Crystal  System  Method  Remark  Result
clean (110) surface of tungsten  H2 adsorbed on a full inhibitor layer of benzaldehyde (bound by benzaldehyde → C7H5O* + ½ H2; 2.0 per nm²), cell footprint 1.48 nm², gas pressure set to 10 Pa  transition-state theory on rev-vdW-DF2//r2SCAN+rVV10  r2SCAN+rVV10 missed its lab check on layers' densities and losses  log₁₀ of the equilibrium fractional surface coverage of the undissociated molecule at 250 °C, reactions excluded -8.2
amorphous SiO2 with 4.1 OH per nm²  HfI4 adsorbed on a full inhibitor layer of trimethoxy(propyl)silane (bound by Si(nPr)(OMe)3 + H* → SiC5H13O2* + CH4O; 2.8 per nm²), less one molecule per cell,, 1.45 nm² cell, gas at 10 Pa  transition-state theory on optB88-vdW//r2SCAN+rVV10  not checked against measurements; one patch of a glass that a learned potential made; the slab has a lower form; with estimated vibrations  log₁₀ of the equilibrium fractional surface coverage of the undissociated molecule at 250 °C, reactions excluded -0.3
non-crystalline Si3N4 with 4.3 surface NH2 and 4.3 surface NH per square nanometer  HfCl4 adsorbed on a full inhibitor layer of benzotriazole (bound by benzotriazole + NH2* → C6H4N3* + NH3; 3.4 per nm²), less one molecule per cell,, cell footprint 1.16 nm², gas pressure set to 10 Pa  transition-state theory on r2SCAN+rVV10  not checked against measurements; one patch of a glass that a learned potential made; the slab has a lower form; with estimated vibrations  log₁₀ of the equilibrium fractional surface coverage of the undissociated molecule at 250 °C, reactions excluded -2.2
clean (110) surface of molybdenum  bis(ethylcyclopentadienyl)ruthenium adsorbed on a full inhibitor layer of pyridine (bound by pyridine → C5H4N* + ½ H2; 4.6 per nm²), less one molecule per cell,, cell footprint 1.54 nm², gas pressure set to 10 Pa  transition-state theory on r2SCAN+rVV10  not checked against measurements; with estimated vibrations  log₁₀ of the equilibrium fractional surface coverage of the undissociated molecule at 250 °C, reactions excluded -6.9
clean (0001) surface of ruthenium  RuO4 adsorbed on a full inhibitor layer of acetylacetone (enol) (bound by Hacac → C5H7O2* + ½ H2; 2.5 per nm²), cell footprint 1.57 nm², gas pressure set to 10 Pa  transition-state theory on rev-vdW-DF2//r2SCAN+rVV10  not checked against measurements; its electronic state is in doubt; with estimated vibrations  log₁₀ of the equilibrium fractional surface coverage of the undissociated molecule at 250 °C, reactions excluded -0.3
clean (111) surface of copper  (cyclopentadienyl)tris(dimethylamido)hafnium adsorbed on a full inhibitor layer of HCOOH (bound by HCOOH → CHO2* + ½ H2; 6.7 per nm²), cell footprint 1.48 nm², gas pressure set to 10 Pa  transition-state theory on r2SCAN+rVV10  not checked against measurements; with estimated vibrations  log₁₀ of the equilibrium fractional surface coverage of the undissociated molecule at 250 °C, reactions excluded -7.0
amorphous HfO2 with 6.7 OH/nm²  imidazole adsorbed, cell footprint 1.19 nm², gas pressure set to 10 Pa  transition-state theory on r2SCAN+rVV10  not checked against measurements; one patch of a glass that a learned potential made  log₁₀ of the equilibrium fractional surface coverage of the undissociated molecule at 250 °C, reactions excluded -0.2
bare TiN(100) surface  tetrakis(dimethylamido)molybdenum adsorbed on a full inhibitor layer of aniline (bound by aniline → C6H6N* + ½ H2; 4.5 per nm²), less one molecule per cell,, cell footprint 1.78 nm², gas pressure set to 10 Pa  transition-state theory on rev-vdW-DF2//r2SCAN+rVV10  not checked against measurements; with estimated vibrations  log₁₀ of the equilibrium fractional surface coverage of the undissociated molecule at 250 °C, reactions excluded -9.1
amorphous Al2O3 with 7.2 OH per nm²  bis(tert-butylimido)bis(dimethylamido)molybdenum adsorbed on a full inhibitor layer of (dimethylamino)trimethylsilane (bound by SiMe3(NMe2) + H* → SiC3H9* + C2H7N; 2.7 per nm²), less one molecule per cell,, 1.11 nm² cell, gas at 10 Pa  transition-state theory on optB88-vdW//r2SCAN+rVV10  not checked against measurements; crowded by its periodic images; one patch of a glass that a learned potential made; the slab has a lower form; with estimated vibrations  log₁₀ of the equilibrium fractional surface coverage of the undissociated molecule at 250 °C, reactions excluded -2.2
hydroxylated monoclinic ZrO2(-111), with 4.5 bridging OH per nm²  MoO2Cl2 adsorbed on a full inhibitor layer of butanethiol (bound by BuSH + OH* → C4H9S* + H2O; 3.0 per nm²), less one molecule per cell,, 1.33 nm² cell, gas at 10 Pa  transition-state theory on ωB97M-V//r2SCAN+rVV10  not checked against measurements; with estimated vibrations  log₁₀ of the equilibrium fractional surface coverage of the undissociated molecule at 400 °C, reactions excluded 0.0
bare C54-TiSi2(001)  MoCl5 adsorbed on a full inhibitor layer of (dimethylamino)trimethylsilane (bound by SiMe3(NMe2) → SiC3H9* + C2H6N*; 1.3 per nm²), less one molecule per cell,, 1.57 nm² cell, gas at 10 Pa  transition-state theory on rev-vdW-DF2//r2SCAN+rVV10  not checked against measurements; the inhibitors move aside, over an unknown barrier; the slab has a lower form; with estimated vibrations  log₁₀ of the equilibrium fractional surface coverage of the undissociated molecule at 400 °C, reactions excluded 0.0